First-principles data

WNb2TaC4 in R-3m, rhombohedral, R-3m site ordering, fraction of unlike pairs = 20% by GGA-PBEsol → enthalpy of formation -0.45 eV/atom